Computed values

MgSnSeO6 (P312) | DFT (PBEsol) | energy of formation -1.47 eV/atom
RbLiZnSe2 (I-4m2) | SevenNet-0 (machine-learned potential) | volume 25.5 Å³/atom
1T-PtS2, sheared by +3.38% between the [1-100] and [0001] axes | GFN1-xTB (tight binding) (remark: doubtful: it relaxed to a cell whose proportions differ from the given one's by over 8%) | lowest optical phonon at the zone centre (negative if imaginary) -338.9 cm⁻¹
D03 Fe3Al | DFT (PBEsol) | density of states within about 0.2 eV of the Fermi level 0.895 states/eV per atom | mean Fermi velocity 2.378 10⁵ m/s | spin polarisation near the Fermi level -31.61 % | largest spin moment on one atom 2.351 μB; vs measured: ordered moment = 2.14 μB (for Fe, Fe I site)
Ga3AlBi3As (Pm) | MACE-MPA-0 (machine-learned potential) (remark: without LO-TO splitting) | top optical phonon 286 cm-1
SrLa2AlN (P4/mmm) | MACE-MPA-0 (machine-learned potential) | volume 26.4 Å³/atom
BaZrAs2O8 (C2/m) | DFT (PBEsol) | energy of formation -2.24 eV/atom
Lu2WMo (P4mm), on the lattice of Sc2WMo | hybrid DFT (HSE06) | density of states within about 0.2 eV of the Fermi level 0.474 states/eV per atom | mean Fermi velocity 4.980 10⁵ m/s
Sc3InS (Pm-3m) | PET-MAD-S 1.6 (machine-learned potential) | longitudinal speed of sound in a polycrystal 5.730 km/s | transverse speed of sound in a polycrystal 3.153 km/s | elastic Debye temperature 370.1 K
LiLa2FeO6 (R-3) | optPBE-vdW (remark: not the ground state) | energy of formation -2.77 eV/atom
Bi4As2Se3 (P-3m1), uniaxial strain ∥ [1-100]: -1% | r2SCAN+D3(BJ) (remark: without LO-TO splitting) | top optical phonon 181 cm-1
MgMn2HgTe4 (Pm) | hybrid DFT (HSE06) (remark: not the ground state) | calculated band gap 1.17 eV
Ti2CuAl8 (P4/mmm) | PBEsol+SOC | density of states within about 0.4 eV of the Fermi level 0.506 states/eV per atom
Sr2AuAs (R3m) | MACE-MPA-0 (machine-learned potential) | bulk modulus 34 GPa
V4InZnC2 (P-6m2) | DFT (r2SCAN) | phonon-limited resistivity at 300 K 39.0 μΩ cm
Sr3SSe2 (P-3m1) | DFT (PBEsol) | bulk modulus 48 GPa
CaSiTeO6 (P-6c2), +4.5% uniaxial strain along [0001], other dimensions held | DFT (r2SCAN) | static permittivity 9.6
cubic Na3Sb (Fm-3m), +1% [001] uniaxial strain, lateral dimensions fixed | hybrid DFT (HSE06) | mean distance to the nearest neighbour 3.238 Å | shortest distance from Sb to its first shell of neighbours 3.238 Å | longest distance from Sb to its first shell of neighbours 3.238 Å
Zr2Co2Ni (Immm) | DFT (PBEsol) | calculated band gap 0.00 eV
Li2CaTiO4 (I-42m) | PBEsol+D3(BJ) | hole mass (harmonic mean over directions) 2.782 m_e | shear modulus (Hill average) 36.17 GPa | Young's modulus (Hill average) 96.22 GPa | elastic constant C11 238.6 GPa | elastic constant C12 55.43 GPa
Rb4I3BrF4 (Amm2), uniaxial strain ∥ [001]: +1% | DFT (PBEsol) (remark: without LO-TO splitting) | top optical phonon 267 cm-1
CaTiSnO5 (C2/c) | MACE-MPA-0 (machine-learned potential) (remark: doubtful: it relaxed to a cell whose proportions differ from the given one's by over 8%) | energy of formation -2.59 eV/atom
Zr6NiGa2 (P-62m) | OFR2 | calculated band gap 0.00 eV
Sc2PbSnO6 (R-3) | DFT (r2SCAN) | energy of formation -2.59 eV/atom
MgAs2O6 (P-31m), -1.6% uniaxial strain along [11-20] | hybrid DFT (HSE06) | lowest optical phonon at the zone centre (negative if imaginary) 204.3 cm⁻¹
KNa2AuO2 (Pnnm) | hybrid DFT (HSE06) | lowest optical phonon at the zone centre (negative if imaginary) 54.11 cm⁻¹
Ti3SO5 (P31m) | r2SCAN+D3(BJ) | volume 13.9 Å³/atom
In4GaAlP6 (P3m1) | PET-OMAD-S+D3(BJ) (machine-learned potential) | energy of formation -0.22 eV/atom
Lu3N2 (R-3m) | r2SCAN+SOC | calculated band gap 0.00 eV
BGa2As2Sb (P3m1) | DFT (PBEsol) | mean electron mass 0.20 m_e
LuTaO4 (P2/c) | hybrid DFT (HSE06) | energy of formation -3.36 eV/atom
PdAl2 (Fm-3m), +6.75% shear strain between [110] and [001] | TM | density of states within about 0.2 eV of the Fermi level 0.386 states/eV per atom | mean Fermi velocity 10.29 10⁵ m/s | energy relative to the unstrained cell 8.040 meV/atom | shear stress 2.384 GPa